{"compound": "MoSi2", "space_group": "No. 139", "system": "dissolved W, chemical-potential range limited by precipitation of the pure elements or by vacancies forming spontaneously, without other compounds as competing phases", "method": "optB86b-vdW on r2SCAN geometries", "remark": "not checked against measurements; may not be converged with the cell's size; this route is in doubt", "equilibrium activation energy for diffusion by the interstitial mechanism, relative to its most stable site (Mo-rich limit) [eV]": 8.42, "equilibrium activation energy for diffusion by the interstitial mechanism, relative to its most stable site (Si-rich limit) [eV]": 9.80}
{"compound": "W2C", "space_group": "No. 162", "system": "dissolved Al, chemical-potential range limited by precipitation of the pure elements or by vacancies forming spontaneously, without other compounds as competing phases", "method": "PBEsol on r2SCAN geometries", "remark": "not checked against measurements", "equilibrium activation energy for diffusion by the interstitial mechanism, relative to its most stable site (W-rich limit) [eV]": 5.48, "equilibrium activation energy for diffusion by the interstitial mechanism, relative to its most stable site (C-rich limit) [eV]": 5.58}
{"compound": "WSi2", "space_group": "No. 139", "system": "dissolved Mo, chemical-potential range limited by precipitation of the pure elements or by vacancies forming spontaneously, without other compounds as competing phases", "method": "PBEsol on r2SCAN geometries", "remark": "not checked against measurements; may not be converged with the cell's size; this route is in doubt", "equilibrium activation energy for diffusion by the interstitial mechanism, relative to its most stable site (W-rich limit) [eV]": 9.91, "equilibrium activation energy for diffusion by the interstitial mechanism, relative to its most stable site (Si-rich limit) [eV]": 11.25}
{"compound": "TaC", "space_group": "No. 225", "system": "dissolved Ni, chemical-potential range limited by precipitation of the pure elements or by vacancies forming spontaneously, without other compounds as competing phases", "method": "optB86b-vdW on r2SCAN geometries", "remark": "not checked against measurements", "equilibrium activation energy for diffusion by the interstitial mechanism, relative to its most stable site (Ta-rich limit) [eV]": 5.43, "equilibrium activation energy for diffusion by the interstitial mechanism, relative to its most stable site (C-rich limit) [eV]": 4.88}